Interstitial nickel in corundum (aluminum(III) oxide) (net spin moment: 2 μB for charge +2, 1 μB for charge +1) was studied in DD-r2SCAN (remark: from an extrapolated curve; such barriers missed their lab check, and real ones can be far lower), where its electron capture barrier E_b (classical, CCD, initial charge state q = +2) equals 1.03 eV.